First-principles data

Formula & Space group & Theory & Calculated lowest direct bandgap [eV] \\
\hline
LiScZrO₄ & Pnma & HSE & 5.55 \\